DFT results

Crystal; Space group; Case; Theory; Average DOS within approximately ±0.4 eV of the Fermi level [states/eV per atom]
ZrTiSe2S2; P-3m1; 2 + 2 superlattice; r2SCAN+rVV10; 0.139
HfZrW2C2; P3m1; 1 + 1 superlattice; WC; 0.508